Computed values

Q: What does RPBE give for diffusion of the Si vacancy along the (211) twin boundary in C11b MoSi2 (remark: not checked against measurements)?
A: The defect formation energy at the boundary minus that of the same defect in bulk MoSi2 is -1.16 eV.

Q: What does HSE06 give for a Si atom (bonded to 3 Si at 2.34 to 2.38 Å; 2.3 Å from the defect's centre; 2.5 Å into the Si0.75Ge0.25 from the interface) at a Si vacancy (charge -1; spin moment 1 μB; 4.5 Å into the Si0.75Ge0.25 from the interface) in a stack of Si0.75Ge0.25(110)/SiO2 heterostructure with the Si0.75Ge0.25 epitaxially strained to Si (remark: one small model of the interface)?
A: The IAO atomic charge of silicon in the electronic ground state is -0.32 e.

Q: What does DD-RSH-CAM give for a Na atom occupying a Ga lattice site (NaGa) in α-Ga2O3 (remark: a charge may not be stable; the carriers may be the host's own; the host's gap may be too wide)?
A: The (2+/+) thermodynamic transition level above the valence band edge is 1.65 eV, the (2+/+) thermodynamic transition level below the conduction band edge is 4.24 eV, the (+/0) thermodynamic transition level above the valence band edge is 1.80 eV and the (+/0) thermodynamic transition level below the conduction band edge is 4.10 eV.

Q: What does r²SCAN+rVV10 give for Gd-substituted wurtzite GaN (16.7% cation-site substitution) ((0001) film, equibiaxial strain 0%, one SQS realization, cell contents Ga40Gd8N48) (remark: not checked against measurements)?
A: The thickness coupling coefficient kt² is 4.3 %.

Task: estimate the rev-vdW-DF2//r²SCAN+rVV10 result for atomic H adsorbed on bare monoclinic HfO2(001) (coverage 0.95 per nm²) (remark: not checked against measurements; the surface is metastable, as it has a lower form).
Answer: adsorption energy, defined as E(adsorbate/surface) − E(surface) − E(free adsorbate) -1.57 eV and adsorption energy relative to ½ H2 0.86 eV

Q: What does HSE06-D3(BJ)//r²SCAN+rVV10 give for the etch step (*Si)3SiF + H2O(g) + H2O(g) → (*Si)3Si(OH) + HF(g) + H2O(g) (H2O replacing F, with a second H2O as the proton's relay) on Si(111) terminated with one F per outermost Si atom (cell area 1.15 nm²) (remark: r2SCAN+rVV10 missed its lab check on barriers)?
A: The E_a from the adsorbed state is 0.36 eV, the transition-state energy vs. reactants at infinite separation is -0.32 eV, the reverse activation energy from the adsorbed products is 0.18 eV and the overall energy barrier, desorption included (largest energy rise from any state to any later state) is 0.91 eV.

Q: What does HISS give for O vacancy near the amorphous Al2O3/amorphous InGaZnO4 interface (within non-crystalline Al2O3, 0.4 Å from interface no. 2) (remark: one site in one model; shallow levels aren't counted; includes a wider rearrangement of the stack; a lower structure may be missing)?
A: The equilibrium charge state over the entire bandgap of amorphous InGaZnO4 is 2 e.

Task: estimate the RPBE//rev-vdW-DF2 result for the reaction TaCp(CO)4* → TaCp(CO)3* + CO* on Al-terminated Al3Ta(110) (remark: this method puts whole depositions too far uphill).
Answer: reaction energy with each species adsorbed separately -1.16 eV